| Crystal | Space group | Case | Method | Remark | Result |
|---|---|---|---|---|---|
| diamond cubic Si | Fd-3m | In on Si's site next to interstitial C, charge -1, Cs symmetry, local vibrational mode: the 2nd highest of 3 | HSE06 at r2SCAN's lattice | - | harmonic vibrational frequency (64-site supercell, single k-point) 836 cm⁻¹ |
| monoclinic HfO₂ | P2₁/c | carbon interstitial defect, charge +4, C1 symmetry, local vibrational mode: the highest of 4 | HSE06 at r2SCAN's lattice | its lab check passed, but had no case like this; the structure may be metastable in r2SCAN | harmonic frequency ω 1158 cm⁻¹ |
| low quartz (SiO₂) | - | carbon-for-silicon substitution complexed with an aluminum-for-silicon substitution, charge -1, C1 symmetry, local vibrational mode: the highest of 5, mainly a stretch of O-C | RPBE at r2SCAN's lattice | its lab check passed, but had no case like this; may lie within the host's longitudinal optical band | harmonic frequency ω 1233 cm⁻¹ |
| β-Si₃N₄ | - | germanium-for-silicon substitution complexed with a carbon-for-silicon substitution, charge +1, C1 symmetry, local vibrational mode: the highest of 2 | r2SCAN meta-GGA | - | harmonic frequency ω 1276 cm⁻¹; harmonic LVM frequency (defect carbon as ¹³C instead of ¹²C) 1245 cm⁻¹; ν̃_harm (¹⁴N → ¹⁵N at an N 1.38 Å from the defect C) 1269 cm⁻¹ |
| α-Al₂O₃ | R3̄c | hydrogen interstitial defect complexed with a gallium-for-aluminum substitution, charge -1, C3 symmetry, local vibrational mode: the highest of 2, mainly a stretch of Ga-H | r2SCAN meta-GGA | rough, as the stretch pulls hard on its neighbours | harmonic frequency ω 2197 cm⁻¹; wavenumber ν̃ in the harmonic approximation for ²H on the defect's H site 1570 cm⁻¹ |